Relaxed structures from a DFT study of interstitial Li at the Ga core of the perfect 60° dislocation in GaP (F-43m)

They can include metastable forms and reference structures, such as a clean host or a free molecule. Learned potentials proposed many of the starting structures, and made any amorphous part.

The defect in the dipole's cell (Ga288LiP288, charge +1), relaxed in r2SCAN:
577
Lattice="18.2202 -18.9769 -0.8794 21.7806 18.9769 0.4988 0 0 15.4207" pbc="T T T"
P 23.847 -0.413 -0.225
P 22.119 -3.565 0.002
Ga 17.617 -2.769 -0.014
Ga 24.331 -2.755 0.007
P 20.067 -6.722 0.145
Ga 22.282 -5.933 0.126
P 15.469 -3.607 0.068
P 19.857 -16.207 0.191
Ga 15.507 -15.412 0.247
Ga 22.148 -15.41 0.191
P 22.301 -13.038 0.218
Ga 24.574 -12.279 0.236
Ga 17.869 -12.246 0.245
P 17.907 -9.886 0.245
P 24.621 -9.881 0.214
Ga 20.123 -9.088 0.204
P 26.875 -6.65 0.192
Ga 15.636 -5.953 0.202
P 29.157 -3.293 0.18
P 15.652 -13.055 0.302
Ga 26.874 -9.078 0.256
Ga 29.122 -5.761 0.264
P 10.661 -0.659 0.265
Ga 13.527 -9.117 0.359
P 13.47 -6.791 0.36
Ga 11.186 -2.928 0.386
P 11.33 -9.894 0.481
Ga 31.58 -2.609 0.514
Ga 9.108 -6.131 0.587
P 38.897 -0.416 0.637
P 6.885 -6.783 0.693
P 9.096 -3.843 0.707
P 32.239 -0.302 0.705
Ga 34.558 0.436 0.674
Ga 4.987 -2.748 0.843
P 35.062 2.764 0.804
Ga 33.121 6.772 0.922
P 5.522 -0.43 1.036
Ga 7.872 0.297 1.045
Ga 1.182 0.427 1.011
Ga 30.904 3.817 0.965
P 30.896 6.111 1.021
P 8.491 2.63 1.108
P 28.747 3.008 1.116
Ga 28.669 9.882 1.123
Ga 10.911 3.312 1.232
P 10.879 5.77 1.213
Ga 26.497 6.81 1.196
P 13.13 9.078 1.236
P 26.462 9.133 1.215
P 24.337 5.951 1.307
Ga 13.123 6.649 1.284
P 19.877 9.074 1.334
Ga 15.383 9.863 1.31
Ga 22.093 9.883 1.307
P 22.151 12.245 1.339
P 15.452 12.261 1.323
Ga 24.369 13.066 1.297
P 15.621 2.725 1.411
Ga 17.834 3.538 1.439
Ga 24.459 3.602 1.364
P 17.694 5.911 1.361
Ga 19.912 6.706 1.357
Ga 17.723 13.032 1.358
P 17.926 15.4 1.426
P 24.537 15.422 1.377
Ga 20.216 16.222 1.426
P 13.863 -0.514 1.496
P 22.312 2.752 1.452
Ga 16.011 0.366 1.593
P 20.524 -0.422 1.678
P 27.158 -0.334 1.702
Ga 22.69 0.406 1.662
P 18.757 -3.573 1.935
Ga 20.942 -2.77 1.9
P 25.57 -3.512 1.977
Ga 14.347 -2.812 1.977
Ga 27.817 -2.649 2.037
Ga 29.064 0.878 1.968
Ga 18.792 -15.402 2.126
Ga 21.196 -12.244 2.146
P 21.243 -9.873 2.134
Ga 23.483 -9.09 2.132
P 16.746 -6.741 2.13
P 23.446 -6.708 2.07
Ga 18.935 -5.932 2.065
Ga 25.679 -5.896 2.096
P 16.543 -16.228 2.16
P 18.954 -13.04 2.165
Ga 14.6 -12.236 2.244
P 27.995 -9.919 2.2
Ga 16.81 -9.092 2.178
P 30.262 -6.618 2.215
P 14.615 -9.898 2.272
Ga 12.373 -6.03 2.304
P 12.256 -3.712 2.292
Ga 10.229 -9.156 2.431
Ga 32.546 -5.887 2.36
P 32.712 -3.498 2.407
P 10.203 -6.852 2.488
Ga 35.06 -2.744 2.471
Ga 5.847 -5.967 2.644
P 35.574 -0.414 2.582
Ga 37.866 0.41 2.572
P 5.933 -3.63 2.745
Ga 8.145 -2.971 2.674
Ga 31.355 0.701 2.682
Ga 34.101 3.65 2.752
P 34.176 5.975 2.829
P 2.209 -0.397 2.932
P 31.899 2.969 2.861
P 8.763 -0.705 2.997
Ga 4.504 0.413 2.961
P 5.014 2.751 2.995
Ga 7.367 3.473 3.03
Ga 29.804 6.841 2.971
P 29.774 9.147 3.028
Ga 27.647 3.768 3.064
P 7.466 5.872 3.05
P 27.608 6.076 3.107
Ga 9.75 6.622 3.12
Ga 12.003 9.919 3.144
P 12.171 2.608 3.196
P 14.302 5.883 3.233
Ga 23.228 6.738 3.238
P 16.519 9.075 3.242
P 23.186 9.092 3.227
Ga 25.38 9.913 3.159
P 25.415 12.252 3.209
Ga 12.62 0.237 3.314
P 25.57 2.808 3.297
Ga 14.406 3.49 3.299
P 21.038 5.921 3.289
Ga 16.54 6.689 3.275
Ga 18.759 9.863 3.259
P 18.825 12.237 3.278
Ga 21.068 13.043 3.273
P 21.265 15.405 3.34
Ga 23.515 16.242 3.319
P 19 2.748 3.39
Ga 21.185 3.559 3.365
P 17.192 -0.428 3.567
P 23.847 -0.413 3.629
Ga 19.364 0.393 3.567
Ga 25.974 0.484 3.582
Ga 17.617 -2.768 3.841
P 15.469 -3.607 3.923
P 22.119 -3.565 3.857
Ga 24.331 -2.755 3.86
P 19.857 -16.208 4.046
Ga 22.147 -15.411 4.045
P 20.066 -6.722 4
P 26.877 -6.65 4.046
Ga 22.282 -5.933 3.981
P 29.163 -3.292 4.031
Ga 15.507 -15.412 4.1
P 22.301 -13.038 4.073
Ga 24.573 -12.279 4.091
Ga 17.869 -12.247 4.099
P 17.907 -9.887 4.1
P 24.622 -9.881 4.069
Ga 20.122 -9.088 4.059
Ga 26.874 -9.076 4.109
Ga 15.636 -5.953 4.058
Ga 29.125 -5.758 4.11
P 10.661 -0.659 4.121
P 15.652 -13.056 4.157
Ga 13.527 -9.117 4.214
P 13.47 -6.79 4.216
Ga 11.186 -2.928 4.241
P 11.33 -9.893 4.336
Ga 31.613 -2.627 4.324
Ga 9.109 -6.131 4.442
P 6.885 -6.783 4.548
P 38.895 -0.418 4.489
Ga 34.561 0.432 4.519
P 9.096 -3.843 4.562
P 32.249 -0.31 4.559
Ga 4.986 -2.748 4.697
P 35.063 2.762 4.658
Ga 30.904 3.819 4.819
Ga 33.121 6.774 4.777
P 5.522 -0.43 4.89
Ga 7.872 0.297 4.9
Ga 1.179 0.426 4.864
P 30.896 6.112 4.876
P 8.491 2.63 4.963
P 28.747 3.011 4.97
Ga 28.669 9.882 4.978
Ga 10.911 3.313 5.087
P 10.88 5.772 5.067
Ga 13.123 6.652 5.138
Ga 26.498 6.809 5.051
P 13.131 9.082 5.089
P 26.463 9.132 5.07
Ga 24.459 3.603 5.219
P 17.694 5.912 5.215
P 24.337 5.951 5.162
Ga 19.91 6.71 5.211
P 19.874 9.078 5.185
Ga 15.384 9.872 5.159
Ga 22.091 9.884 5.161
P 22.147 12.246 5.19
P 15.45 12.268 5.165
Ga 17.721 13.035 5.207
Ga 24.365 13.067 5.151
P 24.537 15.422 5.23
P 15.621 2.725 5.266
P 22.313 2.752 5.306
Ga 17.834 3.54 5.294
P 17.918 15.404 5.266
Ga 20.207 16.219 5.274
P 13.863 -0.514 5.351
Ga 16.011 0.367 5.448
P 20.524 -0.422 5.533
Ga 22.69 0.406 5.516
P 27.157 -0.333 5.555
P 18.757 -3.573 5.79
P 25.57 -3.511 5.831
Ga 14.347 -2.812 5.832
Ga 20.942 -2.77 5.755
Ga 29.067 0.877 5.809
P 23.446 -6.707 5.924
Ga 18.935 -5.932 5.92
Ga 25.679 -5.896 5.948
Ga 27.816 -2.647 5.878
P 16.543 -16.228 6.014
Ga 18.792 -15.402 5.98
P 18.954 -13.04 6.02
Ga 21.196 -12.244 6.001
P 21.244 -9.873 5.989
Ga 16.81 -9.092 6.033
Ga 23.483 -9.09 5.986
P 16.746 -6.741 5.985
Ga 14.6 -12.236 6.098
P 14.615 -9.898 6.127
P 27.996 -9.918 6.054
P 30.262 -6.617 6.066
P 12.256 -3.711 6.147
Ga 12.373 -6.03 6.16
Ga 32.547 -5.887 6.201
Ga 10.229 -9.156 6.286
P 10.203 -6.852 6.344
P 32.713 -3.497 6.254
Ga 35.061 -2.744 6.312
P 35.574 -0.413 6.434
Ga 37.866 0.41 6.424
Ga 5.847 -5.967 6.498
Ga 8.145 -2.971 6.529
Ga 31.356 0.7 6.523
P 5.933 -3.63 6.6
Ga 34.1 3.65 6.603
P 31.898 2.968 6.716
P 34.176 5.975 6.684
P 2.21 -0.397 6.785
Ga 4.505 0.413 6.816
P 5.014 2.752 6.85
Ga 29.804 6.841 6.827
P 8.763 -0.705 6.852
Ga 7.367 3.473 6.885
Ga 27.647 3.767 6.919
P 7.466 5.872 6.905
P 29.774 9.147 6.884
P 27.609 6.076 6.962
Ga 9.75 6.622 6.975
Ga 12.003 9.92 6.994
Ga 25.38 9.913 7.013
P 12.171 2.608 7.051
P 14.302 5.884 7.087
P 21.038 5.921 7.141
Ga 16.54 6.69 7.128
Ga 23.228 6.738 7.093
P 16.519 9.076 7.093
P 23.186 9.092 7.08
Ga 18.759 9.864 7.112
P 18.826 12.237 7.129
P 25.415 12.253 7.062
Ga 21.069 13.043 7.126
Ga 12.62 0.237 7.169
P 19 2.748 7.245
P 25.569 2.808 7.152
Ga 14.406 3.49 7.154
Ga 21.185 3.559 7.219
P 21.266 15.405 7.188
Ga 23.516 16.242 7.171
P 17.192 -0.428 7.422
Ga 19.365 0.393 7.422
Ga 25.974 0.485 7.436
P 23.847 -0.413 7.484
P 22.119 -3.565 7.712
Ga 17.617 -2.768 7.696
Ga 24.33 -2.755 7.714
Ga 22.282 -5.933 7.836
P 15.469 -3.607 7.778
P 19.858 -16.206 7.9
Ga 22.148 -15.41 7.9
P 22.301 -13.038 7.928
Ga 24.574 -12.279 7.946
P 24.622 -9.881 7.924
Ga 20.123 -9.088 7.914
P 20.067 -6.722 7.856
P 26.875 -6.65 7.9
Ga 15.636 -5.953 7.913
P 29.154 -3.292 7.883
Ga 15.507 -15.411 7.953
P 15.652 -13.055 8.012
Ga 17.869 -12.246 7.954
P 17.907 -9.886 7.955
Ga 26.874 -9.077 7.962
Ga 29.122 -5.759 7.957
P 10.661 -0.658 7.976
Ga 13.527 -9.117 8.069
P 13.47 -6.791 8.071
Ga 11.186 -2.928 8.096
Ga 31.584 -2.604 8.133
P 11.33 -9.894 8.191
Ga 9.108 -6.13 8.298
P 38.898 -0.415 8.342
P 6.885 -6.783 8.402
P 9.096 -3.843 8.417
P 32.241 -0.304 8.413
Ga 34.558 0.436 8.365
P 35.062 2.764 8.512
Ga 4.987 -2.748 8.552
Ga 33.121 6.773 8.632
P 5.522 -0.43 8.745
Ga 1.183 0.428 8.718
Ga 30.904 3.818 8.673
P 30.896 6.111 8.731
Ga 7.872 0.297 8.755
P 8.491 2.63 8.817
P 28.746 3.012 8.826
Ga 28.669 9.882 8.833
Ga 10.911 3.312 8.941
P 10.88 5.771 8.922
Ga 26.497 6.81 8.906
P 13.13 9.08 8.942
P 26.462 9.133 8.925
P 24.337 5.951 9.017
Ga 13.123 6.65 8.992
P 19.877 9.074 9.036
Ga 15.383 9.865 9.009
Ga 22.093 9.883 9.015
P 22.151 12.245 9.042
P 15.453 12.264 9.009
Ga 24.369 13.066 9.005
P 15.621 2.725 9.12
Ga 17.835 3.539 9.149
Ga 24.459 3.602 9.074
P 17.694 5.912 9.068
Ga 19.912 6.706 9.064
Ga 17.723 13.032 9.056
P 17.93 15.401 9.104
P 24.537 15.422 9.083
Ga 20.219 16.223 9.121
P 13.863 -0.514 9.206
P 22.313 2.752 9.161
Ga 16.011 0.366 9.303
P 20.525 -0.422 9.388
P 27.155 -0.331 9.411
Ga 22.69 0.406 9.371
P 18.757 -3.573 9.645
Ga 20.942 -2.77 9.61
P 25.569 -3.511 9.686
Ga 14.347 -2.812 9.687
Ga 27.812 -2.643 9.734
Ga 29.063 0.88 9.67
Ga 18.794 -15.4 9.835
P 21.244 -9.873 9.844
Ga 23.483 -9.09 9.842
P 16.746 -6.741 9.841
P 23.447 -6.707 9.78
Ga 18.935 -5.932 9.775
Ga 25.68 -5.896 9.804
P 16.544 -16.223 9.869
P 18.955 -13.038 9.875
Ga 21.197 -12.244 9.856
P 27.994 -9.92 9.91
Ga 16.81 -9.092 9.888
P 30.25 -6.621 9.921
Ga 14.6 -12.237 9.953
P 14.615 -9.899 9.982
Ga 12.373 -6.03 10.015
Ga 32.528 -5.909 10.026
P 12.256 -3.712 10.002
Ga 10.229 -9.156 10.141
P 32.693 -3.473 10.086
Ga 35.108 -2.708 10.132
P 10.203 -6.852 10.199
P 35.578 -0.392 10.289
Ga 37.876 0.418 10.275
Ga 5.847 -5.967 10.354
Ga 8.145 -2.971 10.384
Ga 31.351 0.702 10.383
P 5.932 -3.63 10.455
Ga 34.1 3.649 10.459
P 34.176 5.974 10.539
P 2.211 -0.396 10.64
P 31.898 2.968 10.571
P 8.763 -0.705 10.707
Ga 4.507 0.414 10.671
P 5.014 2.752 10.705
Ga 7.367 3.473 10.74
Ga 29.804 6.841 10.682
P 29.774 9.147 10.739
Ga 27.646 3.769 10.775
P 7.466 5.872 10.76
P 27.608 6.077 10.817
Ga 9.75 6.62 10.83
Ga 12.002 9.912 10.847
P 12.171 2.608 10.906
P 14.302 5.882 10.942
Ga 23.229 6.737 10.948
P 16.521 9.074 10.943
P 23.186 9.092 10.936
Ga 25.381 9.912 10.869
P 25.415 12.253 10.917
Ga 12.62 0.236 11.024
P 25.569 2.808 11.008
Ga 14.406 3.488 11.009
P 21.038 5.92 10.997
Ga 16.54 6.684 10.983
Ga 18.766 9.851 10.965
P 18.839 12.225 10.969
Ga 21.081 13.039 10.98
P 21.268 15.404 11.039
Ga 23.522 16.244 11.026
P 19 2.748 11.1
Ga 21.185 3.559 11.075
P 17.193 -0.428 11.277
P 23.846 -0.413 11.34
Ga 19.365 0.393 11.277
Ga 25.973 0.485 11.293
P 15.469 -3.607 11.633
P 22.119 -3.565 11.568
Ga 17.618 -2.769 11.551
Ga 24.331 -2.754 11.571
P 20.067 -6.722 11.711
Ga 22.283 -5.933 11.692
P 29.146 -3.292 11.741
P 19.859 -16.204 11.756
Ga 15.507 -15.412 11.81
Ga 22.15 -15.409 11.756
P 22.301 -13.037 11.783
Ga 24.574 -12.279 11.801
Ga 17.869 -12.247 11.81
P 17.907 -9.887 11.811
P 24.622 -9.88 11.78
Ga 20.123 -9.088 11.769
Ga 26.874 -9.078 11.819
P 26.875 -6.65 11.757
Ga 15.636 -5.953 11.768
Ga 29.121 -5.761 11.821
P 10.661 -0.659 11.83
P 15.652 -13.056 11.867
Ga 13.527 -9.117 11.924
P 13.47 -6.791 11.926
P 11.33 -9.894 12.046
Li 33.831 -4.306 12.046
Ga 11.185 -2.928 11.951
Ga 31.552 -2.595 12.032
Ga 9.108 -6.131 12.153
P 38.899 -0.404 12.2
Ga 34.556 0.435 12.23
P 6.885 -6.783 12.258
P 9.096 -3.843 12.272
P 32.238 -0.302 12.27
Ga 4.987 -2.748 12.408
P 35.061 2.763 12.368
Ga 30.904 3.818 12.529
Ga 33.121 6.773 12.488
P 5.522 -0.43 12.601
Ga 7.872 0.297 12.61
Ga 1.189 0.431 12.575
P 30.896 6.111 12.586
P 8.491 2.63 12.673
P 28.746 3.012 12.681
Ga 28.669 9.882 12.688
Ga 10.911 3.311 12.797
P 10.879 5.77 12.778
Ga 13.123 6.644 12.849
Ga 26.497 6.809 12.762
P 13.124 9.077 12.8
P 26.462 9.133 12.781
Ga 24.459 3.602 12.93
P 17.694 5.911 12.925
P 24.337 5.951 12.872
Ga 19.912 6.705 12.921
P 19.877 9.074 12.896
Ga 15.386 9.819 12.87
Ga 22.094 9.881 12.871
P 15.448 12.242 12.877
P 22.151 12.244 12.901
Ga 17.786 12.982 12.916
Ga 24.37 13.066 12.862
P 24.536 15.422 12.94
P 15.621 2.725 12.976
P 22.313 2.752 13.017
Ga 17.835 3.538 13.004
P 17.944 15.401 12.975
Ga 20.266 16.234 12.984
P 13.863 -0.514 13.061
P 20.525 -0.422 13.243
Ga 16.011 0.366 13.159
Ga 22.69 0.406 13.228
P 27.156 -0.332 13.268
P 18.757 -3.573 13.5
P 25.569 -3.511 13.544
Ga 14.347 -2.812 13.542
Ga 20.942 -2.77 13.466
Ga 29.062 0.881 13.526
P 23.447 -6.707 13.635
Ga 18.935 -5.932 13.63
Ga 27.813 -2.644 13.601
P 16.544 -16.224 13.726
Ga 18.794 -15.4 13.692
P 18.955 -13.038 13.73
Ga 21.196 -12.244 13.712
P 21.244 -9.873 13.699
Ga 16.81 -9.092 13.743
Ga 23.483 -9.09 13.697
P 16.746 -6.741 13.696
Ga 25.68 -5.896 13.662
Ga 14.6 -12.237 13.809
P 14.615 -9.899 13.837
P 27.993 -9.922 13.766
P 30.247 -6.626 13.781
Ga 12.373 -6.03 13.87
P 12.256 -3.712 13.857
Ga 10.229 -9.156 13.996
Ga 32.52 -5.921 13.961
P 32.681 -3.484 13.997
P 10.203 -6.853 14.054
Ga 35.096 -2.718 14.067
P 35.575 -0.396 14.148
Ga 37.873 0.416 14.141
Ga 5.847 -5.967 14.209
Ga 8.145 -2.971 14.239
Ga 31.349 0.703 14.242
P 5.932 -3.63 14.311
Ga 34.1 3.649 14.317
P 31.898 2.969 14.427
P 34.176 5.974 14.394
P 2.21 -0.396 14.498
Ga 4.506 0.413 14.527
Ga 29.804 6.84 14.537
P 8.763 -0.705 14.562
P 5.014 2.752 14.561
Ga 7.367 3.473 14.595
Ga 27.647 3.767 14.631
P 7.466 5.871 14.616
P 29.774 9.147 14.594
P 27.608 6.076 14.673
Ga 9.749 6.619 14.686
Ga 12 9.909 14.713
Ga 25.381 9.913 14.724
P 12.171 2.608 14.762
P 14.302 5.882 14.799
Ga 16.54 6.683 14.841
Ga 23.228 6.737 14.804
P 16.521 9.073 14.812
P 23.186 9.092 14.792
Ga 18.766 9.851 14.826
P 25.415 12.253 14.774
Ga 21.081 13.039 14.84
Ga 12.62 0.236 14.879
P 25.569 2.808 14.863
Ga 14.406 3.488 14.865
Ga 21.185 3.559 14.93
P 21.038 5.921 14.854
P 18.839 12.226 14.859
P 21.267 15.403 14.91
Ga 23.521 16.243 14.884
P 19 2.748 14.955
P 17.192 -0.428 15.133
Ga 19.365 0.393 15.132
Ga 25.974 0.485 15.151
